First-principles data

1. AgAsP2Se6 (R-3): r2SCAN+rVV10 mean net atomic charge of Ag from Bader analysis 0.37 e, mean net atomic charge of As from Bader analysis 0.66 e, mean net atomic charge of P from Bader analysis 0.41 e, mean net atomic charge of Se from Bader analysis -0.31 e
2. Mg4NiRh (P4/mmm): r2SCAN mean net atomic charge of Mg from Bader analysis 1.43 e, mean net atomic charge of Ni from Bader analysis -2.78 e, mean net atomic charge of Rh from Bader analysis -2.96 e
3. EuAs2O6 (P-31m): r2SCAN mean net atomic charge of Eu from Bader analysis 1.78 e, mean net atomic charge of As from Bader analysis 2.81 e, mean net atomic charge of O from Bader analysis -1.24 e
4. CaIn3Bi2 (C2/c): r2SCAN+rVV10 mean net atomic charge of Ca from Bader analysis 1.34 e, mean net atomic charge of In from Bader analysis -0.02 e, mean net atomic charge of Bi from Bader analysis -0.65 e
5. Tl2FeSnCl6 (P-1): r2SCAN+U+rVV10 mean net atomic charge of Tl from Bader analysis 0.78 e, mean net atomic charge of Fe from Bader analysis 1.36 e, mean net atomic charge of Sn from Bader analysis 1.37 e, mean net atomic charge of Cl from Bader analysis -0.72 e
6. Sr2Zn2Ge (C2/m): r2SCAN mean net atomic charge of Sr from Bader analysis 1.33 e, mean net atomic charge of Zn from Bader analysis -0.65 e, mean net atomic charge of Ge from Bader analysis -1.37 e
7. MnRuPdAl (F-43m): r2SCAN mean net atomic charge of Mn from Bader analysis 0.81 e, mean net atomic charge of Ru from Bader analysis -1.40 e, mean net atomic charge of Pd from Bader analysis -1.25 e, mean net atomic charge of Al from Bader analysis 1.84 e
8. Rb3U3Ge2O13 (P-62c): r2SCAN+U mean net atomic charge of Rb from Bader analysis 0.88 e, mean net atomic charge of U from Bader analysis 2.91 e, mean net atomic charge of Ge from Bader analysis 2.49 e, mean net atomic charge of O from Bader analysis -1.26 e
9. SrPdAl5 (P4/mmm): r2SCAN mean net atomic charge of Sr from Bader analysis 1.05 e, mean net atomic charge of Pd from Bader analysis -3.54 e, mean net atomic charge of Al from Bader analysis 0.50 e
10. LaYSi (I4/mmm): r2SCAN mean net atomic charge of La from Bader analysis 1.24 e, mean net atomic charge of Y from Bader analysis 0.97 e, mean net atomic charge of Si from Bader analysis -2.21 e
11. Ba2BeP2 (Ibam): r2SCAN+rVV10 mean net atomic charge of Ba from Bader analysis 1.30 e, mean net atomic charge of Be from Bader analysis 1.54 e, mean net atomic charge of P from Bader analysis -2.07 e
12. Sr3Ag2Sn4 (C2/m): r2SCAN mean net atomic charge of Sr from Bader analysis 1.37 e, mean net atomic charge of Ag from Bader analysis -0.54 e, mean net atomic charge of Sn from Bader analysis -0.76 e